{"compound": "Al on the Ti site at the (011) twin boundary in C54 TiSi2", "system": "substituting on the most open Ti site, one solute atom per 1.13 nm², with a the shortest axis and c the longest", "method": "DFT-r2SCAN", "remark": "not checked against measurements", "impurity segregation energy with respect to a substitutional lattice site in bulk TiSi2 (negative if bound) [eV]": -0.52}
{"compound": "P substituting for Ti at the coincidence interface of C54 TiSi2(001) with Si-terminated 3C-SiC(111)", "system": "substituting for Ti 3.4 Å from the interface plane, one solute atom per 0.59 nm², matched at 3:7 surface cells, rotated by 10.7°, SiC strained by 1.6% and 1%, with a the shortest axis and c the longest", "method": "DFT-r2SCAN", "remark": "not checked against measurements; an idealized interface, with no sites tried inside the SiC; the two sides sheared, so it depends on the coverage", "impurity segregation energy with respect to a substitutional lattice site in bulk TiSi2 (negative if bound) [eV]": -1.41}
{"compound": "Cl substituting for Si at the coincidence interface of C54 TiSi2(001) with Ti-terminated TiN(111)", "system": "one solute per 1.38 nm² of interface, 7:19 surface-cell match, rotation angle 4.2°, TiN under -3.1% and -3.6% in-plane strain, a shortest, c longest", "method": "RPBE", "remark": "not checked against measurements; an idealized interface, with no sites tried inside the TiN; the host has moments that may be an artifact; the interface was relaxed in a higher electronic state", "ΔE_seg for the lowest-energy segregation site, bulk TiSi2 substitutional reference (negative = attractive) [eV]": -1.49}
{"compound": "S_Si substitutional defect at the coherent heterointerface of C54 TiSi2(001) and α-quartz SiO2(0001) (O-terminated)", "system": "substituting on the most compressed Si site, one solute atom per 0.59 nm², matched at 1:1 surface cells, rotated by 0.1°, SiO2 strained by -2.9% and -3.4%, with a the shortest axis and c the longest", "method": "DFT-r2SCAN", "remark": "not checked against measurements; an idealized interface, with no sites tried inside the SiO2; the solute relaxes over 1 Å off that site", "impurity segregation energy with respect to a substitutional lattice site in bulk TiSi2 (negative if bound) [eV]": -0.32}